Calculated properties

the gas-phase dissociative electron attachment e⁻ + ZnCl(iPr-amd) → ZnCl⁻ + iPr-amd (iPr-amd: N,N'-diisopropylacetamidinato) was studied in PBE0-D3(BJ)//ωB97X-D3(BJ) (remark: not checked against measurements), where its Eth (thermochemical, 0 K) equals 1.62 eV.

The arsenic interstitial (As_i) in wurtzite aluminum nitride (P63mc, no. 186) (in the lowest form on its migration path) was studied in HSE06 (remark: a rival form or path lies close; not checked against measurements), where its relaxation volume for q = -1, EF at the VBM equals 23.7 Å³ and its relaxation volume ΔV_rel of the -1 charge state, Fermi energy at the conduction band edge equals 16.7 Å³.

Within r2SCAN+rVV10, the etch step (*N)2SiF2 + FNO(g) → (*N)SiF3 + *N(NO) (FNO breaking the Si-N back bond; once the site has reacted with 1 HF) on a-Si3N4 (4.3 F nm⁻², 4.3 NH nm⁻²) (at the Si that starts bonded to F at 1.58, F at 1.58, N at 1.72 and N at 1.74 Å, whose 1.72 Å bond breaks, 1.16 nm² cell) (remark: not checked against measurements; its edge-sharing tetrahedra may be unusually reactive; one patch of a glass that a learned potential made; one site of one small amorphous model; the surface is metastable, as it has a lower form) is found to have an E(product) − E(separated reactants) of -1.20 eV.

Within HSE06+rVV10 on r2SCAN+rVV10 geometries, single Mg atom on freestanding pristine monolayer WSe2 in the 1H phase (remark: not checked against measurements) is found to have a ΔE‡ for passage through the sheet, relative to the landing site of 3.74 eV.

Within ωB97M-V//ωB97X-D3(BJ), the reactant-side complex (gas-phase insertion, ZnCl2 + SiF2 → Zn(SiClF2)Cl) (singlet) (remark: not checked against measurements) is found to have a H_rel (298 K, separated reactants as zero) of -37.6 kJ mol⁻¹.

MoF6 adsorbed on a full inhibitor layer of acetic acid (bound by AcOH + OH* → C2H3O2* + H2O; 3.4 per nm²), less one molecule per cell, on a-SiO2 slab with 4.1 surface OH per nm² (1.45 nm² cell) was studied in r2SCAN+rVV10 (remark: one patch of a glass that a learned potential made; the slab has a lower form), where its nearest-neighbor distance from the molecule's Mo to surface O equals 2.28 Å, its Δz of the precursor's Mo from the undisturbed layer's top heavy atom, positive above it equals -1.6 Å and its net Bader charge on the adsorbed molecule equals -0.16 e.

H2 adsorbed on disordered RuO2 layer on Ru(0001), with 3.8 OH per nm² (a model of ruthenium's native oxide) (1.57 nm² cell) was studied in r2SCAN+rVV10 (remark: one patch of a glass that a learned potential made), where its change in the cell's dipole moment on adsorption (positive if its positive end points outward) equals 0.05 e Å, its ΔΦ_ads equals -0.06 eV, its ΔE_ZPE of adsorption equals 0.13 eV and its molar entropy of adsorption (harmonic) at 250 °C and 1 bar equals -116 J/(mol K).

A Zn atom (neighbours O at 1.91, 1.97, 1.99 and 2.04 Å; nearest metal Zn at 3.06 Å; 2.42 Å from the defect) at interstitial H (charge +1; as a hydroxyl; nearest metals Ga at 2.3 Å, Zn at 2.4 Å, Ga at 2.7 Å, Zn at 2.9 Å and Ga at 3.6 Å) in amorphous indium gallium zinc oxide with an atomic ratio of In:Ga:Zn = 1:1:2 was studied in r2SCAN (remark: not checked against measurements; a learned potential made the glass; without the cell's charged background, about 0.2 eV higher per unit of positive charge; with the core hole its sign may differ), where its initial-state Zn 1s binding energy relative to the average for zinc in the defect-free film equals -0.34 eV and its initial-state Zn 1s core-level binding energy shift relative to the same atom in the defect-free structure equals -0.82 eV.

A tin atom occupying an arsenic lattice site (Sn_As) in ZB indium arsenide (charge -1, no free-carrier scattering) was studied in r2SCAN + T-matrix and Boltzmann transport (remark: this method missed its lab check on dopants that give free carriers; the defect's scattering is probably a little low; the host's gap nearly or wholly closes in this functional), where its lattice thermal conductivity at 300 K for a defect concentration of 1 × 10¹⁷ cm⁻³ equals 24.2 W/mK, its 300 K lattice thermal conductivity at a defect density of 1E18 cm-3 equals 24.0 W/mK, its lattice heat conductivity for 1 × 10¹⁹ defects per cubic centimeter at 300 K equals 22.5 W/mK, its phononic thermal conductivity at 300 K with 1 × 10²⁰ defects per cubic centimeter equals 16.9 W/mK and its lattice thermal conductivity at 300 K for a defect concentration of 1 × 10²¹ cm⁻³ equals 9.48 W/mK.

Within RPBE//rev-vdW-DF2, the surface reaction cyclo[CH(SiCl3)CHCHCHCH]* → cyclo[CH(SiCl2)CHCHCHCH]* + Cl* over the Si-terminated (10-12) plane of TaSi2 (remark: not checked against measurements) is found to have a ΔE_rxn (species adsorbed separately) of -0.28 eV.

Within LAK on r2SCAN geometries, an O atom (bonded to 1 In and 2 Ga; 2.66 Å from the defect) at an O vacancy holding two H (charge 0; as two H on metals; the missing O was bonded to 2 In, 1 Ga and 1 Zn; nearest metals In at 1.8 Å, Ga at 2.1 Å, Zn at 2.4 Å, In at 2.4 Å and In at 3.4 Å) in amorphous indium gallium zinc oxide with an atomic ratio of In:Ga:Zn = 2:3:1 (remark: such values missed their lab check; a learned potential made the glass) is found to have a ¹⁷O NMR quadrupolar coupling parameter C_Q of 5.29 MHz.

Within HSE06 + Boltzmann transport with a constant relaxation time, Y2Ni12As7 (P-6, no. 174) (r2SCAN structure) (remark: the same calculation in r2SCAN missed its lab check on Hall coefficients for a constant mean free path; so anisotropic that a polycrystal's value can lie far from the mean) is found to have an ordinary RH (B ∥ a, B → 0, 295 K) of 2.82 ×10⁻¹⁰ m³/C, a 295 K low-field ordinary Hall coefficient (B along c, electrons negative, holes positive) of -4.43 ×10⁻¹⁰ m³/C and a 295 K ordinary Hall coeff. (low field, avg. over directions, − for electrons, + for holes) of 0.399 ×10⁻¹⁰ m³/C.

Within DD-PBE0, interstitial oxygen in amorphous indium gallium oxide (In:Ga = 1:2) (at a site where it rests at charge 0 as a peroxide ion, with O bonded to Ga at 1.95 Å, In at 2.18 Å, and O bonded to In at 2.14 Å, In at 2.15 Å) (remark: a learned potential made the glass; not checked against measurements, and a related check on crystals missed; one site in one model; includes a lasting rearrangement of the glass) is found to have a (-2/0) transition level below the conduction band of 1.39 eV and a (-2/0) transition level above the valence band of 2.69 eV.

the aqueous-phase ligand exchange between [MoO2(OH)2(H2O)] and C2H4O3 yielding [MoO2(C2H3O3)(OH)(H2O)] + H2O (ligand, in any protonation state: glycolate) was studied in r2SCAN-D4/SMD//B3LYP-D4 with no outer waters (remark: not checked against measurements, and ωB97M-V/SMD's mean absolute error on binding constants is 8.1 log units), where its logarithmic equilibrium constant log K at 25 °C equals 1.6.

Within ωB97M-V//ωB97X-D3(BJ), the gas-phase dissociation TiMeCl2⁻ → TiCl2 + CH3⁻ (remark: not checked against measurements) is found to have a ΔE_diss(0 K) of 4.03 eV.

Within ωB97M-V//PBE0-D3(BJ), the gas-phase reaction W2O2Cl8 → 2 WOCl4 (remark: not checked against measurements) is found to have a reaction enthalpy for dissociation at 298 K of 43.3 kJ mol⁻¹.

Within rev-vdW-DF2, Cu(hfac)2 adsorbed on Al-terminated θ-CuAl2(001) precovered with 1.1 hfac per nm² (1.83 nm² cell, hfac: hexafluoroacetylacetonate) (remark: the surface itself rearranges; the layer rearranges into a higher form than its reference, and a lower one may exist) is found to have a largest O-C bond length inside the adsorbate of 1.49 Å, a max. C-C bond length (adsorbate) of 1.54 Å and a largest C-F bond length inside the adsorbate of 1.43 Å.

the gas-phase reaction ZnCl2(PH3) → ZnCl2 + PH3 was studied in PBE0-D3(BJ) (remark: not checked against measurements), where its bond dissociation enthalpy (BDE) at 298 K equals 43.5 kJ mol⁻¹ and its entropy change of the reaction at 298 K and 1 bar equals 102 J/(mol K).

the gas-phase dissociation MoCpH2 → MoH2 + Cp was studied in CCSD(T)//ωB97X-D3(BJ) (remark: not checked against measurements), where its D_0 equals 3.60 eV.

Within CCSD(T)//ωB97X-D3(BJ), the electron-attachment-induced fragmentation of vapor-phase ScCl3(AsH3) into ScCl2(AsH3)⁻ and neutral Cl (remark: not checked against measurements; a ground state's spin is unsure) is found to have an Eth (thermochemical, 0 K) of 4.61 eV.

Within PBEsol, the band of the bend of SiH bonded to three Si (the higher in wavenumber of 2 such; one mode per cell) at the reacting site before the step SiH3CH3(g) → SiH2CH3* + H* (at two bonded surface atoms (bare Si and bare Si)) on Si(110) surface with all other sites capped by H (1.3 nm² cell) (remark: not checked against measurements) is found to have an infrared band strength per cell for out-of-plane polarisation of 0.2 km/mol.

Within PBEsol + Boltzmann transport with a constant mean free path, La2MgNi2 (P4/mbm, no. 127) (r2SCAN structure) (remark: the same calculation in r2SCAN missed its lab check) is found to have an ordinary RH (B ∥ a, B → 0, 295 K) of -0.782 ×10⁻¹⁰ m³/C, a 295 K low-field ordinary Hall coefficient (B along c, electrons negative, holes positive) of -0.704 ×10⁻¹⁰ m³/C and a 295 K ordinary Hall coeff. (low field, avg. over directions, − for electrons, + for holes) of -0.756 ×10⁻¹⁰ m³/C.

The reaction Zr-O + NH3 → Zr-NH2 + H-O of one molecule with one Zr-O bond in amorphous phase of ZrO2 (at one 2.04 Å bond picked as typical, with the attacked Zr bonded to 6 O, and the leaving O to 3 Zr at angles of 106° and 142° to the bond, in the product) was studied in r2SCAN+rVV10 (remark: a learned potential made the glass; other bonds change too; the molecule splits at another bond first; the attacked bond doesn't fully break), where its Zr(attacked)–O(leaving) distance equals 2.26 Å, its separation between the Zr under attack and the incoming molecule's N equals 2.15 Å, its distance d(N–H) between the molecule's N and the H being transferred equals 3.37 Å and its internuclear distance r from the migrating H to the leaving-group O equals 0.97 Å.

Within r2SCAN + spin-orbit coupling + Boltzmann transport with a constant mean free path, Ca2Pd2Cd (Immm, no. 71) (r2SCAN structure, axes a < b < c) (remark: the same calculation in r2SCAN missed its lab check) is found to have a nH(295 K) from the magnitude of the mean Hall coefficient of 15.9 ×10²² cm⁻³ and a Hall mobility at 295 K normalized to a 1 nm mean free path of 0.278 cm² V⁻¹ s⁻¹.